CdIn2GeAs4 (space group I-42m) by r2SCAN+rVV10 → bulk elastic modulus 62 GPa
CuNi3O6 (space group Cmmm) by r²SCAN → highest magnetic moment on any atom 0.67 Bohr magnetons, Js 0.12 T, abs(P(EF)) 67 %